compound; symmetry; theory; result
BiNiV2O8; P-3m1; r2SCAN+U; total magnetic moment per atom 0.2 μ_B/atom
cubic calcium yttrium arsenide Ca3YAs3; P213, #198; r2SCAN; formation energy from the elements -1.5 eV atom⁻¹
orthorhombic francium rubidium bromide FrRb4Br5; Immm, #71; HSE06; "computed direct band gap 5.29 eV; computed Eg^SOC 5.06 eV; computed minimum direct band gap with spin-orbit coupling 5.13 eV"
tetragonal MgZr2Ti intermetallic; P4/mmm, #123; r2SCAN; "450 nm reflectance 61 %; 550 nm reflectance 62 %; 633 nm reflectance 62 %; 650 nm reflectance 63 %"
orthorhombic V2NiRh3 intermetallic; Cmmm, #65; r2SCAN; "imaginary dielectric function ε2 (interband only) at 0.5 eV 74; imaginary dielectric function ε2 (interband only) at 0.75 eV 67; imaginary dielectric function ε2 (interband only) at 1 eV 65; imaginary dielectric function ε2 (interband only) at 1.25 eV 68; imaginary dielectric function ε2 (interband only) at 1.5 eV 59; imaginary dielectric function ε2 (interband only) at 2 eV 48"
orthorhombic V12Rh3Pt intermetallic; Pmmm, #47; r2SCAN; "C11 439 GPa; C12 133 GPa; C13 132 GPa; C22 439 GPa; C23 132 GPa; C33 439 GPa"
monoclinic cesium gallium tin sulfide CsGaSnS4; P21/m, #11; r2SCAN+rVV10; "electron mass parallel to the b-axis 0.88 m_0; electron effective mass along [100] 1.2 m_0; conduction-band effective mass normal to the (001) plane 2.5 m_0"
monoclinic C13H12ClN3O3; Cc, #9; r2SCAN+rVV10; "energy above the hull (EAH) 274 meV per atom; cohesive energy (E_coh) 4.98 eV atom⁻¹; crystal density 1.59 g/cm^3"
cubic Dy4MgRh intermetallic; F-43m, #216; r2SCAN; "average Bader charge of Dy 0.78 e; average Bader charge of Rh -2.40 e"
monoclinic zirconium tantalum zinc carbide Zr2Ta4Zn3C3; C2/c, #15; r2SCAN; worst-axis resistivity scaling figure of merit ρ0 × λ 30.3 ×10⁻¹⁶ Ω m²
Li6AsS5I; Cc; r2SCAN; bulk modulus B 28 GPa
tetragonal lanthanum manganese zinc germanide La2MnZn3Ge4; P-4m2, #115; r2SCAN; bulk modulus B 77 GPa